First-principles data

HSE06 hybrid DFT run on LaRhCoAs2 (space group P4/nmm), Ga substituting for As (5-fold site), 12.5% Ga finished: DOS within ~0.4 eV of EF = 0.323 states/eV per atom